Calculated properties

formula & symmetry & system & theory & remark & A$_{iso}$(⁶⁹Ga) [MHz] & anisotropic part (A∥ − a$_{iso}$)/2 of the ⁶⁹Ga hyperfine interaction [MHz] \\
\hline
wurtzite gallium mononitride & P6$_3$mc, #186 & Ga monovacancy (V$_{\mathrm{Ga}}$), charge -2, spin 1/2, about Cs symmetry, nucleus: Ga with 4 N at 1.95 to 1.96 Å, 3.49 Å from the atom with the most spin & PBEsol on HSE06 geometries & the isotropic part lacks core polarization & -7.86 & 0.39 \\